- bare W(110) slab, surface W atom (bonded to H and 10 W, and to C of the adsorbate; level with the adsorbate-free surface's top heavy atom) beside intact adsorbed MeCHO, at a coverage of 0.88/nm²: PBEsol ΔSCF on r²SCAN+rVV10 geometries (remark: its lab check passed, but had no case like this) W 4f7/2 core-level binding energy (CLBE, Fermi-level reference, aligned to one measured peak) 31.26 eV, W 4f7/2 binding energy shift relative to the substrate peak -0.13 eV